Computed values

| Crystal | Space group | System | Functional | Remark | Result | measured |
|---|---|---|---|---|---|---|
| Ce2TeI2 | - | sheet, two layers, parallel, I over I | LDA (VWN) | - | magnetic moment per atom 0.4 Bohr magnetons per atom | - |
| BaSrMg4Bi4 | P-3m1 | SL with (m, n) = (2, 2) | GGA-PBE | - | theoretical band gap 0.4 eV | - |
| ZrSnS4 | Cmmm | - | PET-OMat-S (machine-learned potential) | - | E_form -0.8 eV per atom | - |
| C (carbon) | - | two-dimensional (2D) nanosheet | MS2 | doubtful | WF 4.0 eV | - |
| Hf2GeSiS2 | P-4m2 | - | PW91 | doubtful: it includes the strain energy of another functional's geometry | E_form -1.1 eV per atom | - |
| CuAu-ordered InGaSb2 | P-4m2 | 1 + 1 superlattice | AM05 | - | V/N 32 Å³ per atom | - |
| HfSi2C3 | P63mc | - | PBEsol+SOC | - | reciprocal of the direction-averaged inverse hole effective mass 0.535 mₑ | - |
| CrPI | - | two-dimensional (2D) nanosheet, untwisted bilayer, P facing a hollow of the other layer | DFT-LDA | doubtful | WF 4.4 eV | - |
| C11b tungsten silicide | - | - | LAK | doubtful: it includes the strain energy of another functional's geometry | E_form -0.2 eV per atom | formation enthalpy = -91.8 kJ/mol |
| PbBr2 | - | sheet | LDA (VWN) | - | theoretical band gap 2.6 eV | - |
| ZrTiCl2F2 | P-6m2 | SL with (m, n) = (1, 1) | SevenNet-l3i5 (machine-learned potential) | - | E_form -1.9 eV per atom | - |
| HfZrCN | Pm | SL with (m, n) = (2, 2) | WC | - | V/N 12 Å³ per atom | - |